## amorphous gallium-zinc oxide (2:1 Ga:Zn), melt-quench model no. 5, without defects
r2SCAN ΔSCF results
remark: such values missed their lab check; a learned potential made the glass
change in the mean binding-energy difference O 1s less Ga 2p (relative to crystalline β-Ga2O3): -0.07 eV
change in the mean binding-energy difference O 1s less Zn 2p (relative to crystalline ZnO): -0.11 eV

## amorphous indium-gallium oxide (1:5 In:Ga), pristine
LAK ΔSCF on r2SCAN geometries results
remark: such values missed their lab check; a learned potential made the glass
change in the mean binding-energy difference O 1s less Ga 2p (relative to crystalline β-Ga2O3, mean over 8 quenched samples): -0.13 eV
change in the mean binding-energy difference O 1s less Ga 2p (relative to crystalline β-Ga2O3, lowest of 8 quenched samples): -0.18 eV
change in the mean binding-energy difference O 1s less Ga 2p (relative to crystalline β-Ga2O3, highest of 8 quenched samples): -0.09 eV
scatter (1σ) of the change in the mean binding-energy difference O 1s less Ga 2p (over 8 quenched samples): 0.03 eV
change in the mean binding-energy difference O 1s less In 3d (relative to crystalline In2O3, mean over 8 quenched samples): 0.29 eV
change in the mean binding-energy difference O 1s less In 3d (relative to crystalline In2O3, lowest of 8 quenched samples): 0.10 eV